Calculated properties

| Crystal | Symmetry | Case | Method | Isomer shift at Sn nuclei (CaSnO3 or SnO2 standard) [mm/s] |
|---|---|---|---|---|
| SnNi2Yb | Fm-3m | Sn-119 Mossbauer data | r2SCAN meta-GGA | 1.44 |